## trigonal Hg₃GeO₂F₆ [P3̄m1]
r²SCAN+rVV10 results
minimum Ge–F interatomic distance: 1.80 angstrom
minimum Hg–O interatomic distance: 2.05 angstrom